formula, space group, system, method, result
SrAuP, P63/mmc, "(11-20) surface, 8.6 Å film", DFT-LDA, calculated band-gap energy 0.4 eV
barium calcium palladium oxide Ba3CaPd2O6, #5, -, r2SCAN meta-GGA, ΔH_mix relative to Ba2PdO3 (Immm) and Ca2PdO3 (Immm) 30.16 meV/atom
W4Mo4Cr intermetallic, #69, "(010) surface, 14.0 Å thick film", r2SCAN meta-GGA, average nearest-neighbor distance ⟨d_NN⟩ 2.589 Å; slab thickness d between the centres of the outermost atoms 12.31 Å; minimum nearest-neighbour distance 2.329 Å
TaNiGa intermetallic, #157, "Sn_{Ga} defect, sublattice concentration 1/9", r2SCAN meta-GGA, average DOS within approximately ±0.4 eV of the Fermi level 0.558 states/eV per atom